Calculated properties

RPBE ΔSCF on r2SCAN+rVV10 geometries gives a surface Ir atom (bonded to 9 Ir, and to C and W of the adsorbate; 0.2 Å above the adsorbate-free surface's top heavy atom) beside reacted W(CO)6 (split into C4O4W (on Ir) and 2 × CO (on Ir)) on bare Ir(111) (coverage 0.98 per nm²) (remark: its lab check passed, but had no case like this; other products may be lower) an E_B(Ir 4f7/2) (E_F = 0, calibrated to one experimental line) of 60.74 eV and an Ir 4f7/2 BE shift from the substrate signal of -0.07 eV.
HSE06 predicts that an O vacancy near the interface of amorphous Al2O3 on amorphous InGaZn4O7 (1.0 Å into the amorphous InGaZn4O7 from interface 1) (remark: one site in one model; one charge is only metastable; the glass itself may hold the carrier; a lower structure may be missing; this method missed its lab check) has a thermodynamic charge-state transition energy (+2/+1) measured from the valence band top of amorphous InGaZn4O7 of 3.21 eV and a thermodynamic charge-state transition energy (+2/0) measured from the valence band top of amorphous InGaZn4O7 of 2.54 eV.